First-principles data

An ordered monolayer of the thiol C4H10S (R-SH → RS* + ½ H2, R = butyl) on bare Cu(111) surface (areal density 5.21 nm⁻², 2-molecule supercell) was studied in rev-vdW-DF2 (remark: this kind of calculation missed its lab check; without the metal adatoms that real thiolates bind; such tilts were far too large), where its mean θ_tilt (tail axis to surface normal) equals 35 deg.
Within PBEsol on rescaled r2SCAN geometries (VASP), Li_i at a (110) anti-phase boundary (APB) in GaAs (gallium(III) arsenide) (#216) (with a lateral rigid-body translation from the ideal structure, +1 charge state, with respect to its preferred site in the bulk) (remark: not checked against measurements) is found to have a site energy at 1.0 Å from the fault center with 1 Ga and 3 As neighbors of 0.038 eV and an E_seg (5.0 Å from the fault midplane, coordinated by 4 As) of -0.014 eV.